Simulation summary

At the HSE06 on r2SCAN geometries level, an O atom (bonded to 2 In and 2 Zn; 3.12 Å from the defect) at an O vacancy holding one H (charge +1; as H on metal; the missing O was bonded to 2 In and 1 Zn; nearest metals In at 2.0 Å, Zn at 2.1 Å, In at 2.2 Å, In at 3.1 Å and Zn at 3.7 Å) in amorphous indium zinc oxide with an atomic In:Zn ratio of 1:1 (remark: such values missed their lab check; a learned potential made the glass) shows a C_Q (e²qQ/h) of ¹⁷O of 1.22 MHz. According to DFT (LDA), the MoSi2N4/MoSi2N4 bilayer at 0° twist in AbBcBbA BcCaCcB registry (planes listed from the bottom, A/B/C for anions, doped via symmetric top and back gates, Fermi-Dirac smearing of 300 K, coordinates frozen, lower vacuum potential subtracted from upper, both extrapolated to halfway between the outermost atoms) (remark: the same calculation in r2SCAN+rVV10 missed its lab check) has a potential step ΔV at 3×10¹³ cm⁻² hole doping of 15.0 mV, a potential step ΔV at 1×10¹³ cm⁻² hole doping of 42.7 mV, a potential step ΔV at 0.3×10¹³ cm⁻² hole doping of 91.9 mV, a ΔV (undoped) of 135.8 mV, an electrostatic potential step at n_e = 0.3×10¹³ cm⁻² of 82.3 mV and an electrostatic potential step at n_e = 1×10¹³ cm⁻² of 38.2 mV. At the DFT (r2SCAN) level, F on O's site next to N on O's site in Si2N2O (Cmc21) (charge 0, Cs symmetry) shows an average N–Si bond length over 2 bonds to the defect N of 1.615 Å, an average F–Si bond length over 2 bonds to the defect F of 1.785 Å and a net μ_spin of 0 Bohr magnetons. At the r2SCAN-D4/SMD//B3LYP-D4 level, the aqueous cleavage of the Si-Ge bond of SiH(OH)2-GeH3 (a cluster model of SiGe) by F⁻ (3 further explicit waters, etchant at 1 mol/L, associative path) (remark: this method missed its lab check; the change with temperature is unreliable; ωB97M-V's barriers for Ge and SiGe are far above those from measured etch rates) shows a log10(k_Eyring/s⁻¹) per bond at 80 °C with 1 mol/L etchant of 5.8. At the hybrid DFT (HSE06) level, interstitial F next to interstitial F in 4H-SiC (P63mc) (4H polytype, charge -1, spin 1/2, about Cs symmetry, nucleus: C with 4 Si at 1.85 to 1.89 Å, 2.7 Å from the atom with the most spin) (remark: this charge is never the stable one) shows a ¹³C Fermi contact term a of 9.42 MHz, a dipolar part of the ¹³C hyperfine interaction, (A∥ − A_iso)/2 of 1.78 MHz, a net spin within the atom's Voronoi cell of 0.014 electrons, a s-orbital spin population in the atom's PAW sphere of 0.001 electrons and a p-orbital spin population in the atom's PAW sphere of 0.006 electrons. According to r2SCAN+rVV10//rev-vdW-DF2, IrCp adsorbed on Al/Ir-terminated IrAl(110) (remark: the same calculation in rev-vdW-DF2 missed its lab check) has a formation energy w.r.t. Ir(s) + CH4(g) + H2(g) of 5.96 eV. According to r2SCAN+rVV10, Si(111), with one H on each top Si atom, after replacing 0.9 H per nm² by F (1.15 nm² cell) (remark: this method missed its lab check on level shifts) has a valence-band maximum (VBM) of the upper half-slab on the absolute vacuum scale of -5.12 eV and a lowest unoccupied eigenvalue of the upper half of the slab, aligned to the vacuum level of -3.83 eV. According to rev-vdW-DF2//r2SCAN+rVV10, the reaction Hf(OtBu)4 → Hf(OtBu)3* + OtBu* (Hf(OtBu)4 = tetrakis(tert-butoxo)hafnium) at a full inhibitor layer of (dimethylamino)trimethylsilane (bound by SiMe3(NMe2) → SiC5H14N* + ½ H2; 1.9 per nm²), less one molecule per cell, on bare ruthenium(0001) (1.57 nm² supercell) (remark: not checked against measurements) has a reaction energy with the products still adsorbed, referenced to the separated reactants of 0.20 eV.